DFT results

Cu4Ge2Zr3 (P-62m) / RPBE (remark: +1.84 eV on another face) / adsorption energy of H less that of S by RPBE 2.37 eV
GeMgPt2 (P63/mmc), slab: large / RPBE (remark: +1.13 eV on another face) / adsorption energy of H less that of S by RPBE 0.87 eV